Calculated properties

Formula, Space group, Case, Functional, Valence band maximum below the vacuum level [eV]
RaAs2O6, "P-31m, No. 162", "(10-11)-oriented surface, 3.5 Å thick film", HISS, 8.56
FeC6Sn2N6, "P-3, No. 147", "2D sheet, number of layers: 2", rVV10, 5.13
LuSeO3Cl, "Pnma, No. 62", "(0 1 0)-oriented surface, 6.8 Å thick film", GGA-PBEsol, 7.31
NbS2F2, P-1, "sheet, 1 layer", HISS, 6.59